formula; symmetry; system; method; remark; result
MgSe3TeZn3; Amm2; -; HSE; -; m_e* 0.15 m₀
Ir2LaZr2; I4/mmm; -; PET-OMat-S (machine-learned potential); -; "isotropic shear modulus μ (Hill approximation) 29.30 GPa; Hill-averaged Young's modulus 81.30 GPa; c11 179.5 GPa; c12 96.79 GPa; c13 92.60 GPa; c33 162.4 GPa"
SrCd5; F-43m; -; HSE; -; "density of states within about 0.2 eV of the Fermi energy 0.421 states/eV per atom; c11 29.37 GPa; c12 39.00 GPa; c44 8.79 GPa"
Li3O4Sb; I4/mmm; -; vdW-DF2; -; theoretical E_g (direct) 1.279 eV
Cd7SSe4Te2; R-3m; -; r²SCAN; -; "calculated density 6.855 g/cm³; nearest-neighbor distance averaged over all atoms 2.858 Å; a-axis length 4.069 Å; unit cell dimension c 70.46 Å; avg. NN distance at the Cd site (6 neighbors) 2.889 Å"
C23H11F5O2S2; P-1; P = 1.5 GPa; HSE06+D3(BJ); doubtful: the cell isn't fully relaxed; theoretical energy band gap 2.32 eV
IrNi2PtSc2; C2/c; -; HSE; -; mean atomic volume 15.1 Å³ per atom
CaZnSiGeN4; I-4; +2% biaxial strain in the (001) plane; HSE; -; mean atomic volume 11.9 Å³ per atom
Cu4NbRh; F-43m; -; HSE; -; density of states within about 0.2 eV of the Fermi energy 0.113 states/eV per atom
Au2SbTl; P4/mmm; -; SevenNet-l3i5 (machine-learned potential); -; enthalpy of formation 0.00 eV per atom
Co2NiPt; Amm2; -; r²SCAN; doubtful: the average over energy may be far from the value at the Fermi level itself, and can even change the other way; "density of states within about 0.2 eV of the Fermi energy 0.800 states/eV per atom; DOS spin polarization near E_F -65.32 %"
Ag2Ni3O8Ta; R-3m; -; r²SCAN; -; magnetization M 0.21 μ_B/atom